Computed values

HSE06 gives AlNiRuMn in F-43m, #216 (+2.25% uniaxial strain parallel to [001]) (remark: without LO-TO splitting) a highest phonon wavenumber at q = 0 (without LO–TO splitting) of 302 1/cm.
r2SCAN gives LiLa2CuO2S2 in P-4m2 (-1.6% biaxial strain in the (100) plane) a lowest Γ-point phonon frequency excluding acoustic modes (imaginary reported as negative) of 74.13 1/cm, a relative permittivity εr (electronic contribution, averaged over directions) of 5.830 and a n_avg (long-wavelength limit, mean over directions) of 2.414.
DD-r²SCANH predicts that Al4S4TeSe in Imm2, #44 has a computed lowest direct band-gap energy E_dir of 4.447 eV.
PBEsol predicts that SnTi2Sr3O9 in P-3m1, #164 (-2.4% uniaxial strain parallel to [11-20]) has a low-frequency dielectric constant of 130.
vdW-DF2 predicts that Pt4LaCa in C2/m, #12 has a density of electronic states g(E) within roughly 0.4 eV on either side of the Fermi level of 0.595 states/eV per atom.
HSE06 gives Be7PbS5Se3 in P3m1, #156 (remark: doubtful: the gap is so narrow that the bands may be inverted) a mh* (harmonic average over directions) of 0.549 m_e.
r²SCAN+rVV10 gives HfTeSe in C2/m (at 4 GPa) a computed energy gap of 0.0 eV.
PBEsol gives Rh2PtGa in P4/mmm a lowest Γ-point phonon frequency excluding acoustic modes (imaginary reported as negative) of 112.6 1/cm.
MACE-MPA-0 (machine-learned potential) gives InB3As4 in Cm, #8 an E_form of 0.2 eV atom⁻¹.
PBEsol gives CuFr5O2Te in P4/mmm, #123 (remark: doubtful: the gap is so narrow that the bands may be inverted) an electron effective mass of 0.35 m_e.
r2SCAN gives thallium vanadium sulfide in I-43m, #217 a low-frequency dielectric constant of 21.
HSE06 gives α-tin(II) sulfide in Pnma, #62 ((010) plane strained biaxially by -1.2%) a computed lowest direct band-gap energy E_dir of 1.604 eV. Experimentally, unstrained SnS (orthorhombic, Pnma) has a smallest direct gap of 1.3 eV (approximate).
OFR2 gives Rh2RuLaB in P4/mmm, #123 a mean atomic volume of 15 Å^3/atom.
HSE06 gives Cd3HgSTe3 in Pm (at 1.5 GPa) a computed lowest direct band-gap energy E_dir of 0.977 eV.
PBEsol gives CuCdAlS3 in Cm (remark: doubtful) a relative permittivity εr (electronic contribution, averaged over directions) of 7.120 and a n_avg (long-wavelength limit, mean over directions) of 2.668.
r2SCAN predicts that Y2Se2Te in Immm, #71 has an incompressibility of 43 GPa.
HSE06 gives Sr3GeO in Imma, #74 an E_form of -1.5 eV atom⁻¹.
rVV10 predicts that MoZrSe4 in Pmmn, #59 has an E_form of -0.8 eV atom⁻¹.
r2SCAN gives In2K3Br5 in I4/mmm, #139 (+1.12% [110]/[001] shear strain) (remark: without LO-TO splitting) a highest phonon wavenumber at q = 0 (without LO–TO splitting) of 137 1/cm.
PBEsol predicts that Y4Te3S4 in C2/m, #12 has a Hill-averaged shear modulus GH of 26.40 GPa, an E_Hill of 68.34 GPa, a Poisson's ratio (Voigt–Reuss–Hill average) of 0.294, a polycrystalline longitudinal sound velocity of 4.298 km s⁻¹ and a transverse acoustic velocity vT in polycrystalline form of 2.320 km s⁻¹.
DD-r²SCANH gives Al2AgLiSe3Te in P1, #1 a computed energy gap of 3.4 eV.
PET-OMat-S (machine-learned potential) gives Co4AgTa in F-43m, #216 (lattice parameters set to TaRhCo4 values) (remark: without LO-TO splitting) a highest phonon wavenumber at q = 0 (without LO–TO splitting) of 367 1/cm.
LDA+SOC gives Mn3CoSn8 in P422 a computed energy gap of 0.0 eV.
r2SCAN gives PbIn2CaIBr5 in P1, #1 a low-frequency dielectric constant of 18.